Computed values

1. ZrGa2Al intermetallic (I-4m2, no. 119), (100) facet, 7.7 Å film: DFT (PBEsol) electronic density of states near the Fermi level (within about 0.2 eV) 0.561 states/eV per atom
2. CaNiIn4 intermetallic (Cmcm, no. 63), (110) facet, 4.2 Å film: DFT (PBEsol) (remark: doubtful) electronic density of states near the Fermi level (within about 0.2 eV) 0.744 states/eV per atom
3. V3Mo2Rh (P4/mmm): DFT (PBEsol) electronic density of states near the Fermi level (within about 0.2 eV) 0.829 states/eV per atom
4. TiCoAl intermetallic (P63/mmc, no. 194), (10-10) facet, 7.2 Å film: HSE06 hybrid DFT electronic density of states near the Fermi level (within about 0.2 eV) 0.325 states/eV per atom